Task: estimate the DFT (LDA) result for the (101̄0) face of indium aluminum sulfide (InAlS₃) (space group P6₃/mmc, #194) (10.2 Å slab).
Answer: surface energy 0.49 J/m2

Q: What does SCAN give for MgGeP₂ (110) (space group I4̄2d, #122) (6.2 Å slab) (remark: doubtful: it includes the strain energy of another functional's geometry)?
A: The surface energy is 0.86 J/m2.

Q: What does WC give for the (11-20) surface of BiSb (space group R3m) (6.7 Å film) (remark: doubtful: it includes the strain energy of another functional's geometry)?
A: The surface energy is 0.51 J/m2.

Task: estimate the DFT (r2SCAN) result for the (010) face of vanadium chromium arsenide (VCrAs₂) (space group Pmc2₁, #26) (12.3 Å slab) (remark: doubtful: it includes the strain energy of another functional's geometry).
Answer: surface energy 2.33 J/m2

Q: What does DFT-PBE give for the (010) face of Ta₂Mo₃ intermetallic (space group Fmmm, #69) (6.9 Å slab)?
A: The surface energy is 2.70 J/m2.

Task: estimate the DFT (r2SCAN) result for ScCu₂N₂Cl (112̄0) (space group P6̄m2, #187) (9.5 Å slab).
Answer: surface energy 0.56 J/m2

Task: estimate the DFT (LDA) result for the (001) face of CuAuSn intermetallic (space group I4/mmm, #139) (19.4 Å slab) (remark: doubtful: it includes the strain energy of another functional's geometry).
Answer: surface energy 1.00 J/m2

Task: estimate the DFT-PBEsol result for rutile GeO₂ (101) (space group P4₂/mnm, #136) (9.7 Å slab).
Answer: surface energy 1.60 J/m2

Q: What does DFT-PBE give for the (001) surface of Au3Cd2 (space group C2/m) (14.2 Å film) (remark: doubtful: it includes the strain energy of another functional's geometry)?
A: The surface energy is 0.63 J/m2.

Task: estimate the PBE+D3 result for the (100) face of silver lithium sulfide (AgLiS) (space group Cmcm, #63) (4.5 Å slab) (remark: doubtful: it includes the strain energy of another functional's geometry).
Answer: surface energy 0.53 J/m2

Q: What does DFT-PBE give for In₃P₂As (112̄0) (space group P3m1, #156) (4.3 Å slab)?
A: The surface energy is 0.42 J/m2.

Task: estimate the PET-OMAD-S (machine-learned potential) result for the (101̄0) face of PdAuSn₂ intermetallic (space group P3̄m1, #164) (14.6 Å slab).
Answer: surface energy 0.79 J/m2